2H-SnS2 (space group P-3m1), -1% biaxial strain in the (0001) plane by PBE+D3 => mh* (harmonic average over directions) 0.765 mₑ